Computed values

Within r2SCAN, tetragonal Y3Pd2 [P4/mbm] is found to have a bulk modulus K of 77 GPa.
Within r²SCAN+rVV10, orthorhombic Sc23CmTe12S24 [Pmm2] is found to have a bulk modulus K of 56 GPa.
tetragonal Ca2Y2As2SeS [I4/mmm] was studied in r²SCAN+rVV10, where its bulk modulus K equals 71 GPa.
Within r2SCAN, W5ReSi12 [Cmme] is found to have a bulk modulus K of 235 GPa.
Within r2SCAN, triclinic Hg3Ga2Sn6I14Br2Cl8 [P-1] is found to have a bulk modulus K of 7 GPa.
Hf2NiSi4SbTe [Cmmm] was studied in r2SCAN, where its bulk modulus K equals 104 GPa.
orthorhombic Cu2PtI3 [Imm2] was studied in r2SCAN, where its bulk modulus K equals 49 GPa.
hexagonal LiIn2N2 [P6_3/mmc] was studied in r2SCAN, where its bulk modulus K equals 107 GPa.
rhombohedral Rh8Cu3 [R-3m] was studied in r2SCAN, where its bulk modulus K equals 243 GPa.
monoclinic GaTeI [P2_1/c] was studied in r²SCAN+D4, where its bulk modulus K equals 16 GPa.
CsBaTa3Ru8In2Sn5 [Pmmm] was studied in r²SCAN+rVV10, where its bulk modulus K equals 132 GPa.
rhombohedral LiDyTe2 [R-3m] was studied in r²SCAN+rVV10, where its bulk modulus K equals 37 GPa.
Within r²SCAN+rVV10, orthorhombic Li3Al3SbAsTe2Br2 [Pmm2] is found to have a bulk modulus K of 35 GPa.
Within r²SCAN+rVV10, Tl4Y7UCl28 [P1] is found to have a bulk modulus K of 23 GPa.
monoclinic GaMoO3 [C2/c] was studied in r²SCAN+U, where its bulk modulus K equals 151 GPa.
Within r2SCAN, Sc2RuTe2 [I-42d] is found to have a bulk modulus K of 85 GPa.
trigonal Cs3NaW2S8 [P-3m1] was studied in r2SCAN, where its bulk modulus K equals 15 GPa.
Lu5Sc2NbSn16 [P-1] was studied in r2SCAN, where its bulk modulus K equals 70 GPa.
Within r2SCAN, Lu2Y3Ge5 [Cmcm] is found to have a bulk modulus K of 87 GPa.
Within r2SCAN, orthorhombic NbMo3B5 [Cmcm] is found to have a bulk modulus K of 315 GPa.
Within r2SCAN, trigonal ThTi2O6 [P-31m] is found to have a bulk modulus K of 188 GPa.
Within r²SCAN+D4, monoclinic LiRhP2O7 [P2_1] is found to have a bulk modulus K of 82 GPa.
Within r²SCAN+rVV10, spinel FeRh2S4 is found to have a bulk modulus K of 109 GPa.
Within r2SCAN, orthorhombic Pt5Ga3 [Pbam] is found to have a bulk modulus K of 202 GPa.